| Formula | Space group | System | Theory | Remark | Result |
|---|---|---|---|---|---|
| O3-NaScO2 | - | - | GW (G0W0@PBEsol) | - | calculated smallest direct gap 6.963 eV |
| orthorhombic VNbO4 | Cmmm | +1% biaxial strain parallel to (100) | PET-OMat-S (machine-learned potential) | - | E_strain 3.448 meV atom⁻¹; mean in-plane normal stress in the tension-positive convention 4.555 GPa |
| rhombohedral MnHfO3 | R3c | -0.75% biaxial strain parallel to (0001) | GGA-PBE | - | volume 12.0 Å³/atom |
| tetragonal TiWRu2 | P4/mmm | +3% equibiaxial strain in (001), other strain components zero | GGA-PBEsol | - | calculated electronic band gap 0.00 eV |
| monoclinic Al3B3N4As2 | Cm | - | PET-OMAD-S (machine-learned potential) | - | lowest zone-center optical phonon frequency (negative if imaginary) -74.89 1/cm |
| monoclinic Ge3SSeTe | Cm | +1.6% [001] uniaxial strain | GGA-PBE | - | longest S–X distance (X = first-shell neighbor) 2.551 Å; average strain perpendicular to the loading direction -0.315 % |
| rhombohedral LaLuAl2O6 | R32 | +1.2% biaxial strain parallel to (0001) | r²SCAN | - | calculated electronic band gap 5.34 eV |
| SiTa | I-4m2 | - | GGA-PBE | - | density of electronic states g(E) within roughly 0.2 eV on either side of the Fermi level 0.523 states/eV per atom; Fermi-surface average of vF 6.290 10⁵ m/s |
| hexagonal AcI3 | P6_3/m | - | GGA-PBEsol | - | me* 0.66 mₑ |
| trigonal CdZn2Se3 | P3m1 | +1.5% [11-20] uniaxial strain | r²SCAN | - | average strain perpendicular to the loading direction -0.467 % |
| tetragonal Hf2ZrO6 | I4/mmm | at p = 12 GPa | r²SCAN | - | a-axis lattice constant 3.525 Å; cell length c 14.96 Å; calculated density 9.726 g/cc; mean nearest-neighbor separation 2.155 Å; minimum first-shell coordination distance d_min of O 2.153 Å; longest O–X distance (X = first-shell neighbor) 2.168 Å |
| monoclinic Al7GaN4P4 | Pm | strained +4.5% in shear between [010] and [001] | HSE | doubtful: the step to a band edge, which was taken from another method's bands, may not hold here | calculated smallest direct gap 0.410 eV |
| orthorhombic SrCaZr2O6 | Imm2 | - | LDA | - | a-axis lattice constant 5.724 Å; lattice parameter b 7.987 Å; cell length c 5.697 Å; calculated density 5.179 g/cc; mean nearest-neighbor separation 2.130 Å; minimum first-shell coordination distance d_min of O 2.066 Å |
| tetragonal CeRu2Si2 | I4/mmm | -1.5% biaxial strain parallel to (001) | GGA-PBEsol | - | density of electronic states g(E) within roughly 0.2 eV on either side of the Fermi level 1.155 states/eV per atom; E_strain 8.076 meV atom⁻¹; mean in-plane normal stress in the tension-positive convention -4.863 GPa |
| tetragonal CdBe4Se5 | I-4m2 | - | HSE | - | calculated electronic band gap 3.25 eV |
| Cd3B2Ge3C2 | P-6m2 | - | GGA-PBE | doubtful | cell length c 14.03 Å |